Calculated properties

According to r2SCAN+rVV10, a tetragonal BaTiO3(001) thin film (space group P4mm) with platinum (001) top and bottom electrodes shorted together (TiO2-terminated film, 17 cation planes, fcc Pt electrodes clamped to the film lattice, abrupt monodomain model, top interface with a full layer of Sn on the outermost cation sites, polarization pointing into the top interface) (remark: not checked against measurements) has a P_⊥(mid-film)/P_⊥(bulk) of 124 %. According to r2SCAN+rVV10, a metal-ferroelectric-metal stack of (111)-oriented Pca2_1 Hf0.5Zr0.5O2 and Pt(111) electrodes at zero bias (6 cation planes thick, ordered alloy, fcc Pt strained to fit the film, abrupt single-domain model, polarization counted from cubic fluorite, with 1/2 O removed for each outermost cation at its top interface, polarized toward the top interface) (remark: not checked against measurements; an electrode reconstructed) has a P_⊥(mid-film)/P_⊥(bulk) of 93 %. According to r2SCAN+rVV10, a ferroelectric Pca2_1 HfO2(111) film sandwiched between Ru(0001) electrodes under short-circuit conditions (6 cation planes thick, hcp Ru strained to fit the film, abrupt single-domain model, polarization counted from cubic fluorite, with 1 O removed for each outermost cation at its top interface, polarized toward the top interface) (remark: not checked against measurements) has a P_⊥(mid-film)/P_⊥(bulk) of 85 %. According to r2SCAN+rVV10, a shorted capacitor of polar (Pca21) Hf0.5Zr0.5O2 (001) between Si-ended CoSi2(001) electrodes (8 cation planes thick, ordered alloy, fluorite-type CoSi2 strained to fit the film, abrupt single-domain model, polarization counted from cubic fluorite, with 1/2 N added for each outermost cation at its top interface, polarized toward the top interface) (remark: not checked against measurements; the electrode is strained by up to 5.1%) has a P_⊥(mid-film)/P_⊥(bulk) of 92 %.